Sc3CrO6 (R-3) by r2SCANh → calculated minimum direct energy gap 4.45 eV, mass per unit volume 4.16 g/cm3, energy relative to the most stable decomposition products -8 meV/atom